Calculated properties

compound	system	functional	remark	result
amorphous In-Zn-O with In:Zn = 1:2	O atom (bonded to 4 Zn at 1.92 to 1.98 Å), defect-free quenched configuration #3	r2SCAN	such values missed their lab check; a learned potential made the glass	¹⁷O quadrupole coupling constant (C_Q) -3.37 MHz; electric field gradient asymmetry parameter 0.52
amorphous In-Ga-O with In:Ga = 3:1	O atom (bonded to 3 In; 3.31 Å from the defect) at interstitial H (charge -1; as a hydroxyl; nearest metals In at 2.5 Å, In at 2.5 Å, In at 2.6 Å, In at 2.8 Å and In at 3.2 Å)	LAK on r2SCAN geometries	such values missed their lab check; a learned potential made the glass; metals trap two of the electrons, and in HSE06 such forms are almost never as stable as charge +1; includes a lasting rearrangement of the glass	¹⁷O quadrupole coupling constant (C_Q) 4.43 MHz
amorphous In-Zn oxide (In:Zn = 2:1)	O atom (bonded to 2 In and 1 Zn; 3.79 Å from the defect) at interstitial H (charge -1; as a hydroxyl; nearest metals In at 2.4 Å, In at 2.5 Å, In at 2.6 Å, Zn at 2.6 Å and In at 2.9 Å)	r2SCAN	such values missed their lab check; a learned potential made the glass; the structure isn't a minimum in HSE06; it may ionize in a larger cell; metals trap two of the electrons, and in HSE06 such forms are almost never as stable as charge +1; includes a lasting rearrangement of the glass	¹⁷O quadrupole coupling constant (C_Q) 4.57 MHz; electric field gradient asymmetry parameter 0.47
amorphous In-Ga oxide (In:Ga = 2:1)	O atom (bonded to 2 In and 1 Ga at 1.85 to 2.09 Å), defect-free, quenched sample 8	r2SCAN	such values missed their lab check; a learned potential made the glass	¹⁷O quadrupole coupling constant (C_Q) 5.34 MHz; electric field gradient asymmetry parameter 0.10